With DD-PBE0, we obtain for F at an interstitial site in amorphous In-Ga-Zn oxide (In:Ga:Zn = 1:4:1 at. ratio) (site where it relaxes to a fluoride ion in the -1 charge state, F coordinated to Ga (1.84 Å) and Zn (2.44 Å), Fermi level at the CBM, relative to ½F₂) (remark: a learned potential made the glass; not checked against measurements; one site in one model) an E_f (q = -1) of -4.49 eV.
With r²SCAN, we obtain for a-In-Zn-O (In:Zn = 1:2) containing an Cl_i defect (at a site where it rests at charge -1 as a chloride ion, with Cl bonded to Zn at 2.47 Å, Zn at 2.50 Å, Zn at 2.61 Å, In at 2.65 Å, Fermi level at the conduction band minimum, against ½Cl2) (remark: a learned potential made the glass; not checked against measurements; one site in one model) an E_f (q = -1) of -1.10 eV.
With optB88-vdW//rev-vdW-DF2, we obtain for CCHCHCHCO adsorbed on Rh(111) precovered with 7.9 O per nm² (1.01 nm² cell) (remark: the same calculation in rev-vdW-DF2 missed its lab check on clean surfaces; the layer rearranges into a higher form than its reference, and a lower one may exist; the search may have missed a lower arrangement of the layer) a ΔE_form with CH₄, H₂O and H₂ gases as the energy reference of 7.03 eV and an adsorption energy difference from the bare surface (positive if weaker) of 1.92 eV.
Calculations on SiHI2 adsorbed on Si-terminated C54-TiSi2(111) with rev-vdW-DF2 (remark: this method missed its lab check) yield a ΔE_form with HI, SiH₄ and H₂ gases as the energy reference of -2.48 eV.
With HSE06 (relaxed in HSE06), we obtain for N_O in low-density a-InGaZnO₄ (4.75 g/cm³) (O site, d(O–Ga) = 1.86, 1.89 Å and d(O–In) = 2.23 Å in the pristine structure, EF = E_CBM, chemical potentials from ½N₂ and ½O₂) (remark: a learned potential made the glass; not checked against measurements, and a related check on crystals missed; one site in one model) an E_f (q = 0) of 4.70 eV and an E_f (q = -1) of 3.40 eV.
Calculations on H_i near the a-HfO₂/a-InGa₃Zn₂O₈ interface (host a-HfO₂, depth from interface 2: 3.4 Å, bonded neighbors: 1 O at q = +1, 2 Hf at q = -1, Fermi level: VBM of a-InGa₃Zn₂O₈, reservoir: H₂ molecules) with HISS (remark: one site in one model; not checked against measurements) yield an E_f (q = +1) of -3.44 eV, an E_f (q = 0) of 2.49 eV and an E_f (q = -1) of 5.06 eV.
With rev-vdW-DF2, we obtain for CHOH adsorbed on N-terminated ε-TaN(10-11) (remark: this method missed its lab check; some starts fell apart, so it may be short-lived) a ΔE_form with CH₄, H₂O and H₂ gases as the energy reference of 0.41 eV.
With RPBE//rev-vdW-DF2, we obtain for CH₂CHCHCH adsorbed on the N/Ti-terminated TiN(100) surface (remark: the same calculation in rev-vdW-DF2 missed its lab check) a formation energy w.r.t. CH₄(g) + H₂(g) of 6.03 eV.